DFT results

DFT-r2SCAN gives the (110) facet of MnFe2PdNi2 (P4/mmm) (5.5 Å thick layer) a calculated band gap of 0.0 eV.
evGW0@PBEsol predicts that ScNbCo2Sb2 (Pmn21) has a calculated band gap of 1.1 eV.
MS-PBEl gives an ultrathin sheet of TaSn2S4Se2 (Cm) (1 ML) a calculated band gap of 0.0 eV.
HSEsol gives an ultrathin sheet of Na2ZrCl6 (sodium zirconium chloride) (R-3) (1 ML) a calculated band gap of 5.2 eV.
r²SCAN+rVV10 predicts that the (10-10) facet of TiNi3Zn2 (P-3m1) (3.5 Å thick layer) has a calculated band gap of 0.0 eV.
HSE12s predicts that the (100) facet of RuIr2Cu2Al4 (I-4m2) (6.1 Å thick layer) has a calculated band gap of 0.0 eV.
TASK predicts that the (010) facet of SrInClBr2 (P21/m) (11.8 Å thick layer) has a calculated band gap of 5.1 eV.
DFT-HSE06 predicts that Sr5CaSeTe5 (Cm) has a calculated band gap of 2.5 eV.
DFT-HSE06 predicts that FePtCu2 (P4mm) has a calculated band gap of 0.0 eV.
DFT-HSE06 predicts that Nb10PtAu (P-1) has a calculated band gap of 0.0 eV.
r²SCAN+rVV10 predicts that the (11-20) surface of KGeVCl6 (P312) (9.8 Å film) has a calculated band gap of 0.4 eV.
DFT-r2SCAN predicts that a (110) slab of CdSnSb2 (~14 Å thick) has a calculated band gap of 0.3 eV.
DFT-PBEsol gives PdAuSn8 (P2/c) a calculated band gap of 0.0 eV.
DFT-r2SCAN predicts that ZrSeTe (P21/m) has a calculated band gap of 0.0 eV.
r²SCAN+D3(BJ) gives Ga3TeSeS (Cm) a calculated band gap of 1.3 eV.
DFT-HSE06 predicts that the (10-10) facet of MoNiAs (P-62m) (5.2 Å thick layer) has a calculated band gap of 0.0 eV.
HSE03+SOC gives the (100) facet of Hf2PtSi2 (P4/mbm) (6.3 Å thick layer) a calculated band gap of 0.3 eV.
OFR2 predicts that the (100) facet of ScMo5 (C2/m) (19.1 Å thick layer) has a calculated band gap of 0.0 eV.
DFT-r2SCAN gives the (11-20) facet of Mo3MnGa2C2 (P3m1) (4.5 Å thick layer) a calculated band gap of 0.0 eV.
DFT-PBEsol predicts that the (110) surface of Mn3Fe3Ni4 (P4/mmm) (6.9 Å film) has a calculated band gap of 0.0 eV.
DFT-HSE06 gives the (100) facet of Fe7Ir (I4/mmm) (4.0 Å thick layer) a calculated band gap of 0.0 eV.
rev-vdW-DF2 predicts that Sn4Zn4Te7Se (Cm) has a calculated band gap of 0.0 eV.
DFT-r2SCAN gives TiVMo2Pd2 (Imma) a calculated band gap of 0.0 eV.
TASK predicts that the (101) facet of Sr2Cu6As5 (I4/mmm) (4.1 Å thick layer) has a calculated band gap of 0.0 eV.
DFT-r2SCAN predicts that Ti3CN2 (P4/nmm) has a calculated band gap of 0.0 eV.
DFT-HSE06 gives the (100) facet of Ti4NbGe3 (I4/mcm) (10.0 Å thick layer) a calculated band gap of 0.0 eV.
DFT-HSE06 predicts that the (110) facet of Ge5Si (C2/m) (7.6 Å thick hydrogen-passivated film) has a calculated band gap of 2.4 eV.
DFT-HSE06 gives a (100) slab of ScNi2B2C (scandium nickel borocarbide) (about 8 Å thick, orientation given in the ordered crystal's axes, with palladium in place of the outermost nickel) a calculated band gap of 0.0 eV.
DFT-PBEsol gives Rb3LiAg2BiSb (Pm) a calculated band gap of 0.7 eV.
HISS predicts that an ultrathin sheet of NbPo2H (R3m) (3-layer-thick film) has a calculated band gap of 1.3 eV.
DFT-r2SCAN gives Pd2Te2SeS (P3m1) a calculated band gap of 0.0 eV.
DFT-HSE06 predicts that the (010) facet of BaSr2RhO5 (Immm) (5.9 Å thick layer) (remark: doubtful) has a calculated band gap of 1.2 eV.